Simulation summary

Within HSE06 + spin-orbit coupling, mobile electrons in CuAuGa2S4 in I-4 is found to have a Seebeck coefficient α for a doping density of 1e+18/cm³ at 900 K of -413 μV/K, a Seebeck coefficient α for a doping density of 1e+19/cm³ at 900 K of -223 μV/K and a Seebeck coefficient α for a doping density of 1e+20/cm³ at 900 K of -81 μV/K. Within r²SCAN + spin-orbit coupling, hole-type charge carriers in Sr3Al2Sn2 in Immm (remark: The undoped crystal's own electrons and holes change the coefficient by 10 μV/K or more up to 10²¹ per cm³ at 300 K, up to 10²¹ at 600 K and up to 10²¹ at 900 K, and the second set's often at heavier doping and lower temperature too. Those values, of which some even have their sign reversed, hang on the overlap, and on giving electrons and holes the same relaxation time. r2SCAN can close a real gap. HSE06 gives these bands no gap) is found to have a Seebeck coefficient α for a doping density of 1e+18/cm³ at 900 K of -10 μV/K, a Seebeck coefficient α for a doping density of 1e+19/cm³ at 900 K of -10 μV/K, a Seebeck coefficient α for a doping density of 1e+20/cm³ at 900 K of -10 μV/K and a Seebeck coefficient α for a doping density of 1e+21/cm³ at 900 K of -14 μV/K.